Computed values

formula; space group; method; DOS at the Fermi level [per eV per atom]
tetragonal Nb8Ir; I4/mmm; r²SCAN; 0.78